First-principles data

LDA on rescaled PBEsol geometries gives the {100}-microfaceted close-packed step (A step) on the (111) surface of Rh [Fm3̄m] (vicinal model: unreconstructed (557), single-height steps, terrace width = 13.1 Å) (remark: such dipoles came out smaller than the few measured ones) a step dipole moment per period (positive if it lowers the work function) of 0.145 D. PBEsol gives the step edge parallel to [11̄0] between (110) terraces of RuAl [Pm3̄m] (unreconstructed single-layer step, vicinal (4 4 1̄) surface, terrace width 11.9 Å, most stable edge termination in PBEsol at mid-range chemical potentials, lowest-coordinated atom 7-fold Al, excess of 0.5 Al atoms per period relative to bulk plus terraces) (remark: such dipoles came out smaller than the few measured ones) a step dipole moment per period (positive if it lowers the work function) of 0.099 D. PBEsol gives a step running parallel to [011] on Al-terminated (100) terraces of NiAl [Pm3̄m] (unreconstructed, one layer high, from the vicinal (6 -1 1) surface with terraces 12.2 Å wide, second lowest-energy edge termination in PBEsol at midway chemical potentials, whose least coordinated atom is Al with 6 neighbours, stoichiometric) (remark: such dipoles came out smaller than the few measured ones) a step dipole moment per period (positive if it lowers the work function) of 0.067 D. RPBE on rescaled PBEsol geometries gives the non-close-packed step running along [112̄] on the (111) surface of Al [Fm3̄m] (vicinal model: unreconstructed (132), single-height steps, terrace width = 5.7 Å) (remark: rough, as it depends on the slab's thickness; such dipoles came out smaller than the few measured ones) a step dipole moment per period (positive if it lowers the work function) of -0.082 D. RPBE on rescaled PBEsol geometries predicts that the step edge parallel to [011] between (100) terraces of TiN [Fm3̄m] (unreconstructed single-layer step, vicinal (3 1̄ 1) surface, terrace width 4.5 Å, most stable edge termination in PBEsol at mid-range chemical potentials, lowest-coordinated atom 3-fold N, excess of 0.5 N atoms per period relative to bulk plus terraces) (remark: such dipoles came out smaller than the few measured ones) has a step dipole moment per period (positive if it lowers the work function) of -0.629 D. RPBE on rescaled PBEsol geometries predicts that the step edge parallel to [001] between (110) terraces of Mo [Im3̄m] (vicinal model: unreconstructed (210), single-height steps, terrace width = 6.6 Å) (remark: such dipoles came out smaller than the few measured ones) has a step dipole moment per period (positive if it lowers the work function) of 0.273 D. PBEsol predicts that the non-close-packed step running along [112̄] on the (111) surface of CoSi₂ (CaF₂ structure, non-reconstructed, from vicinal (153) with monolayer steps separated by 5.6 Å terraces, complete Si–Co–Si sandwich on top, step-edge termination with the third lowest PBEsol energy midway between the Si-rich and Co-rich limits, fewest neighbors on Co (4), 1 fewer Si per edge repeat than bulk and terraces account for) (remark: such dipoles came out smaller than the few measured ones) has a step dipole moment per period (positive if it lowers the work function) of 0.709 D. PBEsol gives the step edge parallel to [0001] between (101̄0) terraces of Ru [P6₃/mmc] (one-layer step derived from non-reconstructed vicinal (31̄2̄0), 6.7 Å terraces capped by a narrowly spaced plane pair, energetically preferred edge termination at the PBEsol level, its lowest-coordination site being Ru with 7 nearest neighbors) (remark: such dipoles came out smaller than the few measured ones) a step dipole moment per period (positive if it lowers the work function) of 0.241 D. RPBE on rescaled PBEsol geometries predicts that the non-close-packed step running along [112̄] on the (111) surface of Al₃Sc (L12 structure, unreconstructed, one layer high, from the vicinal (243) surface with terraces 8.6 Å wide, second lowest-energy edge termination in PBEsol at midway chemical potentials, whose least coordinated atom is Al with 6 neighbours, with 0.33 fewer Sc atoms per period than the crystal and its terraces would have) (remark: such dipoles came out smaller than the few measured ones) has a step dipole moment per period (positive if it lowers the work function) of -0.038 D. r²SCAN+rVV10 on rescaled PBEsol geometries gives the step edge parallel to [001] between (110) terraces of WSi₂ (C11b structure, unreconstructed, one layer high, from the vicinal (310) surface with terraces 4.5 Å wide) (remark: such dipoles came out smaller than the few measured ones) a step dipole moment per period (positive if it lowers the work function) of -0.492 D. r²SCAN+rVV10 on rescaled PBEsol geometries gives the step along [1-12] on the (110) surface of Cu [Fm-3m] (unreconstructed, one layer high, from the vicinal (13 11 -1) surface with terraces 12.4 Å wide) (remark: rough, as it depends on the slab's thickness; such dipoles came out smaller than the few measured ones) a step dipole moment per period (positive if it lowers the work function) of 0.029 D. LDA on rescaled PBEsol geometries gives the non-close-packed step running along [112̄] on the (111) surface of Ir [Fm3̄m] (vicinal model: unreconstructed (132), single-height steps, terrace width = 5.4 Å) (remark: such dipoles came out smaller than the few measured ones) a step dipole moment per period (positive if it lowers the work function) of 0.327 D. r²SCAN+rVV10 on rescaled PBEsol geometries predicts that the step along [1-10] on the (110) surface of Ag [Fm-3m] (unreconstructed, one layer high, from the vicinal (7 7 -1) surface with terraces 14.2 Å wide) (remark: rough, as it depends on the slab's thickness; such dipoles came out smaller than the few measured ones) has a step dipole moment per period (positive if it lowers the work function) of 0.002 D. PBEsol predicts that the B step (close-packed, with a triangular microfacet) on the (111) surface of NiSi2 (fluorite structure, unreconstructed, terrace ending in a whole Si-Ni-Si layer, one layer high, from the vicinal (553) surface with terraces 14.3 Å wide, third lowest-energy edge termination in PBEsol at midway chemical potentials, whose least coordinated atom is Si with 4 neighbours, with 1 more Si atom per period than the crystal and its terraces would have) (remark: rough, as it depends on the slab's thickness; such dipoles came out smaller than the few measured ones) has a step dipole moment per period (positive if it lowers the work function) of -0.356 D. LDA on rescaled PBEsol geometries gives the step edge parallel to [11̄0] between (110) terraces of W [Im3̄m] (vicinal model: unreconstructed (7 7 2̄), single-height steps, terrace width = 11.1 Å) (remark: such dipoles came out smaller than the few measured ones) a step dipole moment per period (positive if it lowers the work function) of 0.360 D. RPBE on rescaled PBEsol geometries predicts that the A step (close-packed, with a square microfacet) on the (111) surface of Pt [Fm-3m] (unreconstructed, one layer high, from the vicinal (557) surface with terraces 13.6 Å wide) (remark: rough, as it depends on the slab's thickness; such dipoles came out smaller than the few measured ones) has a step dipole moment per period (positive if it lowers the work function) of 0.083 D.